DFT results

compound; symmetry; system; method; remark; result
Ni2Si (dinickel silicide); #62; freestanding 0.49 nm thick membrane with (100) surface orientation, made, 12-layer slab, Ni-terminated on both sides, outermost Ni–Ni interlayer spacing 0.63 Å before relaxation; r2SCAN; not checked against measurements; "energy ΔE above the bulk crystalline phase (T = 0 K) 0.528 eV per atom; excess energy normalized by the nominal surface area at 0 K 1.96 J/m^2"
Ca and Si co-doped wurtzite AlN (16.7% and 16.7% of cation sites, respectively); -; (0001) film, -3% biaxial strain, one Al32Ca8Si8N48 SQS; r2SCAN; not checked against measurements; "lattice constant a 3.090 Å; c 5.186 Å"
amorphous sp²-BN; -; reaction B-N + NH3 → B-NH2 + H-N of one molecule with one B-N bond, breaking one 1.51 Å bond picked so that both TS and product lie low in energy, where the target B has 3 bonds to N and the outgoing N has 3 to B, the breaking one meeting the others at 105° and 135°; r2SCAN on r2SCAN+rVV10 geometries; "not checked against measurements; the glass is a bond-switching model; the molecule is no longer intact at the start"; insertion energy of the intact molecule from the gas phase to a site beside the bond in the empty glass -0.96 eV
β-phase Ga2O3 (C2/m) at a doping level of 3.2×10²¹ cm⁻³ (W substituting for 8.33% of the Ga atoms); -; dopants: neutral and periodic, site neighbors: 6 O, lattice: undoped r2SCAN, site symmetry: m, SOC: off; HSE06 on r2SCAN geometries; "not checked against measurements; one dopant per cell can't show mixed charge states"; free carriers per dopant in the host bands 0.00
(-111)-oriented monoclinic HfO2 after surface hydroxylation (2.3 × 10¹⁴ terminal and 2.3 × 10¹⁴ bridging OH groups/cm²); -; N atom (bonded to H and 2 C) of intact adsorbed imidazole, 0.76 nm⁻² coverage; PBEsol ΔSCF on r2SCAN+rVV10 geometries; its lab check passed, but had no case like this; N 1s binding energy (referenced to the vacuum level of the adsorbate-free surface, calibrated to one measured line) 407.07 eV
gaseous IrMe(CO)4; -; name: tetracarbonyl(methyl)iridium; binary-encounter-Bethe (BEB) theory on Hartree-Fock orbitals with an ωB97M-V threshold; "not checked against measurements; Hartree-Fock's electronic state may differ from DFT's"; "Maxwellian-averaged ionization rate coefficient at an electron temperature of 2 eV 4.9e-16 m³/s; Maxwellian-averaged ionization rate coefficient at an electron temperature of 3 eV 3.4e-15 m³/s; Maxwellian-averaged ionization rate coefficient at an electron temperature of 5 eV 2.1e-14 m³/s; Maxwellian-averaged ionization rate coefficient at an electron temperature of 10 eV 1.1e-13 m³/s"
gas-phase dissociative ionization e⁻ + Ta(OEt) → Ta⁺ + OEt + 2 e⁻; -; -; CCSD(T)//ωB97X-D3(BJ); "not checked against measurements; spin-contaminated; an atom's spin-orbit lowering may be too small; a structure keeps a stray imaginary mode"; thermodynamic threshold energy at 0 K 12.09 eV
SiOCH model surface of methylated a-SiO2 (2.8 Si-CH3/nm², 1.4 OH/nm²); -; inhibitor layer of HCOOH (bound by HCOOH + OH* → CHO2* + H2O), A = 1.45 nm² per cell; r2SCAN+rVV10; "this method missed its lab check on layers' densities and losses; another form might fill its gaps; one patch of a glass that a learned potential made; the full layer is unfavourable at 200 °C and 100 Pa; the slab may have a lower form"; saturated surface coverage, with filling stopped when sites run out or the energy gain per further molecule is more than 0.5 eV below that of the first 1.4 molecules per nm²
the aqueous equilibrium [Zn(C2O4)(H2O)4] + C2O4²⁻ ⇌ [Zn(C2O4)2(H2O)]²⁻ + 3 H2O; -; ligand, in any protonation state: oxalate; ωB97M-V/SMD//B3LYP-D4 with 12 explicit outer waters plus a DLPNO-CCSD(T) correction found without them; "the same calculation in ωB97M-V/SMD missed its lab check; the method's mean absolute error on like measurements is 2.3 log units"; base-10 logarithm of the binding constant K at 25 °C 5.1
wurtzite aluminum nitride; -; complex of a B-for-Al substitution and a Si-for-Al substitution, charge +1, atom: B with 3 N at 1.55 Å, part of the defect; r2SCAN; -; ground-state partial charge on boron from Bader analysis 2.15 e
otherwise H-covered Si(110); -; band of the Si-H stretch of SiH bonded to three Si (2 modes per cell) at the reacting site after the step SiH2Cl2(g) → SiH2Cl* + Cl* (at two bonded surface atoms (bare Ge and bare Ge)), 1.3 nm² cell; r2SCAN+rVV10; the product may have lower forms; "harmonic freq. (intensity-weighted avg.) 2181 cm-1; fundamental frequency in the Morse oscillator model 2104 cm-1; harmonic wavenumber ν̃ of the deuterated analogue (D instead of H) 1569 cm-1"
BHOH/W(110); -; -; RPBE//rev-vdW-DF2; the same calculation in rev-vdW-DF2 missed its lab check; formation energy referenced to gas-phase BH3, H2O and H2 -2.62 eV
clean p(2×2)-reconstructed Si0.5Ge0.5(100) surface with asymmetric dimers; -; reaction PH2(tBu) → PH2* + tBu* (PH2(tBu) = (tert-butyl)phosphine), A = 1.22 nm² per cell; rev-vdW-DF2//r2SCAN+rVV10; "r2SCAN+rVV10 missed its lab check on barriers; a lower path may exist; one random arrangement of the alloy"; "activation barrier from the adsorbed state 2.45 eV; transition-state level, with the zero of energy at the separated reactants 0.93 eV"
O interstitial in amorphous In-Ga-Zn-O (In:Ga:Zn = 1:1:2); -; site with a peroxide configuration at q = 0, O–Ga = 1.93 Å and O–In = 2.19 Å on one O, O–In = 2.07 Å and O–Zn = 2.20 Å on the other; r2SCAN; "a learned potential made the glass; not checked against measurements, and a related check on crystals missed; a single hole may be bound too weakly; one site in one model"; effective correlation energy U -0.08 eV
α-As2Te3; C2/m; interstitial Al; r2SCAN+rVV10; this charge state isn't settled; "d_min(Al–As), q = +3 2.66 Å; d_min(Al–Te), q = +2 2.69 Å; d_min(Al–Te), q = +1 2.67 Å"
amorphous InGaZnO4 (cooled at 3 K/ps); -; "O atom (bonded to 3 Ga; 2.66 Å from the defect) at interstitial H (charge +1; as a hydroxyl; nearest metals Ga at 2.3 Å, Ga at 2.6 Å, In at 2.8 Å, In at 3.1 Å and In at 3.1 Å)"; r2SCAN; "such values missed their lab check; a learned potential made the glass"; "nuclear quadrupole coupling constant C_Q of ¹⁷O 5.48 MHz; ηQ 0.30"